Simulation summary

N vacancy in amorphous Si3N4 (mean over sites) was studied in DFT (r2SCAN) (remark: the same calculation in HSE06 failed its lab check in oxides; a learned potential made the glass), where its trap level Et − Ev (+/2+) equals -0.37 eV, its trap level Et − Ev (0/+) equals 1.70 eV, its trap level Et − Ev (-/0) equals 1.99 eV and its trap level Et − Ev (-/+) equals 1.84 eV.